## monoclinic HfO2(-111) hydroxylated to 2.3 OH/nm² at terminal sites and 2.3 OH/nm² at bridging sites, reaction [C6H5N]H* + Ru(EtCp)2 → [C6H5N]Ru(EtCp)* + EtCpH (Ru(EtCp)2 = bis(ethylcyclopentadienyl)ruthenium) at a full inhibitor layer of aniline (bound by aniline + OH* → C6H6N* + H2O; 4.6 per nm²), at a gas pressure of 10 Pa, in a 1.31 nm² simulation cell
transition-state theory on HSE06-D3(BJ)//r2SCAN+rVV10 results
remark: not checked against measurements; from a constrained structure, not a true saddle; the final products' energy is unknown; with estimated vibrations
log10 of the net rate per site in s⁻¹, ignoring competing reactions (150 °C): -120.1
log10 of the net rate per site in s⁻¹, ignoring competing reactions (250 °C): -97.4
log10 of the net rate per site in s⁻¹, ignoring competing reactions (350 °C): -81.9

## bare Cu(111), reaction C8H18O3P* + H2 → OctPO3H2 + H* at a full inhibitor layer of octylphosphonic acid (bound by OctPO3H2 → PC8H18O3* + ½ H2; 5.4 per nm²), 1.48 nm² cell, gas at 10 Pa
transition-state theory on optB88-vdW//r2SCAN+rVV10 results
remark: r2SCAN+rVV10 missed its lab check on layers' densities and losses; a higher saddle may lie on the way; other bonds change too
log10 of the net rate per site in s⁻¹, ignoring competing reactions (150 °C): -10.6
log10 of the net rate per site in s⁻¹, ignoring competing reactions (250 °C): -7.5
log10 of the net rate per site in s⁻¹, ignoring competing reactions (350 °C): -5.9
log10 of the net rate per site in s⁻¹, ignoring competing reactions (450 °C): -4.7

## bare amorphous Al2O3 surface, reaction [C6H6N]* + Ru(tmm)(CO)3 → [C6H6N]Ru(tmm)(CO)2* + CO (Ru(tmm)(CO)3 = tricarbonyl(trimethylenemethane)ruthenium) at a full inhibitor layer of aniline (bound by aniline → C6H6N* + H*; 2.7 per nm²), less one molecule per cell,, at a gas pressure of 10 Pa, in a 1.11 nm² simulation cell
transition-state theory on rev-vdW-DF2//r2SCAN+rVV10 results
remark: not checked against measurements; from a constrained structure, not a true saddle; one patch of a glass that a learned potential made; with estimated vibrations
log10 of the rate constant of the reaction from the adsorbed state in s⁻¹ (250 °C): -11.2

## amorphous SiO2 surface with an OH density of 4.1 nm⁻², reaction RuCpEt(CO)2 → Ru(C5H5)Et(CO)* + CO (RuCpEt(CO)2 = dicarbonyl(cyclopentadienyl)(ethyl)ruthenium) at a full inhibitor layer of bis(dimethylamino)dimethylsilane (bound by SiMe2(NMe2)2 + H* → SiC4H12N* + C2H7N; 2.1 per nm²), less one molecule per cell,, at a gas pressure of 10 Pa, in a 1.45 nm² simulation cell
transition-state theory on rev-vdW-DF2//r2SCAN+rVV10 results
remark: not checked against measurements; from a constrained structure, not a true saddle; one patch of a glass that a learned potential made; the reference layer relaxed to a lower form; the slab has a lower form; with estimated vibrations
log10 of the rate constant of the reaction from the adsorbed state in s⁻¹ (250 °C): -12.7